* Ag2FeCuBi2O8 (P-4): OFR2 density of states within about 0.4 eV of the Fermi level 0.359 states/eV per atom, spin polarisation near the Fermi level 19.82 %, largest spin moment on one atom 2.697 μB
* TiVO4 (C2/m): hybrid DFT (HSE06) magnetic moment 0.2 μB per atom
* PdCo2Pt5Ni2 (P2/m): DFT (r2SCAN) (remark: without LO-TO splitting) highest zone-center phonon 245 cm⁻¹
* Ca2PbI6 (P-31m): PBEsol+D3(BJ) elastic constant C13 14.84 GPa, elastic constant C33 32.52 GPa, elastic constant C44 12.21 GPa, Poisson's ratio (Hill average) 0.288